Computed values

- O vacancy with added 2 F near the interface of SiO2 on the polar faces of 4H-SiC (model 3), 0.8 Å inside the amorphous SiO2 layer from interface 1, which it forms with the Si face ((0001)) of 4H-SiC: r2SCAN (remark: one site in one model; shallow levels aren't counted) thermodynamically stable charge state over the entire 4H-SiC band gap 0.00 e
- a C dangling bond (backed by three Si) with N in place of the C near the interface of Al2O3 on 4H-SiC(0001), 1.0 Å into the 4H-SiC from interface 2, the C face, (000-1), of 4H-SiC against Al2O3: HISS (remark: one site in one model; shallow levels aren't counted) thermodynamically stable charge state over the entire 4H-SiC band gap 0.00 e